Computed values

When MoSSe (P63mc, hexagonal) is calculated with MACE-MPA-0+D3(BJ) (machine-learned potential), the atomic volume is 18.8 A^3/atom.
When Ti2LuScO6 (P-3m1, trigonal) ((10-10) in-plane biaxial strain of +0.8%) is calculated with vdW-DF-C09, the near-Fermi-level density of states (DOS, window half-width ≈ 0.2 eV) is 0.455 states/eV per atom, the electron spin polarization in an energy window around EF is 53.02 % and the highest spin moment of any atom is 0.472 μB.
When NaAgS (Pnma) (at 4 GPa) is calculated with PBE, the calculated direct band gap is 0.151 eV.
We ran PBE on Mn2CsB2 (I4/mmm, tetragonal) (lattice parameters set to CsMn2P2 values) and found that its near-Fermi-level density of states (DOS, window half-width ≈ 0.2 eV) is 0.453 states/eV per atom, its electron spin polarization in an energy window around EF is 10.51 % and its highest spin moment of any atom is 1.888 μB.